compound, system, theory, remark, result
the reaction CH3CH2CH2* → CH3CH2CH* + H* on Co(0001), -, r²SCAN+rVV10//rev-vdW-DF2, the same calculation in rev-vdW-DF2 missed its lab check, activation barrier from the adsorbed reactant 0.68 eV
"Mn/1H-TaS2 monolayer with one upper-face S monovacancy (one Mn atom, no substrate)", at the saddle point for penetration through the sheet, rev-vdW-DF2, -, height above the sheet's mid-plane -0.32 Å; Bader charge of Mn 0.44 e; Hirshfeld moment of Mn 1.11 μB; net spin moment 1.46 μB; shortest Mn-S distance 2.21 Å; shortest Mn-Ta distance 2.34 Å
Cl on O's site in amorphous In-Ga-Zn oxide (In:Ga:Zn = 1:3:6), "charge +1, as a chloride ion, with Cl bonded to Zn at 2.59 Å, In at 2.60 Å, In at 2.62 Å", DFT (r2SCAN), a learned potential made the glass, "highest harmonic wavenumber of the defect's atoms, with the host held 234 cm-1; Bader charge of that Cl -0.68 e"
Σ11 (113)[1-10] symmetric tilt grain boundary of CaF2-structured CoSi2 with substitutional Zn on Co sites, 2.13 solute atoms/nm², r²SCAN + Landauer transport, this method missed its lab check on pure metals' clean boundaries; may not be converged, specific resistance added to the clean boundary's 0.56 fΩ m²; specific resistance 2.54 fΩ m²; mean electron reflection probability 67.1 %; Landauer conductance per area 0.2640 ×10¹⁵ S/m²